{"formula": "SrZn2P2", "sg": "I4/mmm", "case": "Cu substituting for Zn, 1 in 10", "xc": "HSE", "remark": "doubtful: it includes the strain energy of another functional's geometry", "energy of substitution [eV]": 0.67}
{"formula": "TiAl2", "sg": "No. 65", "case": "ruthenium substituting for aluminum (site 1 of 3), on 1 of 24 sublattice sites", "xc": "r²SCAN", "energy of substitution [eV]": -0.24}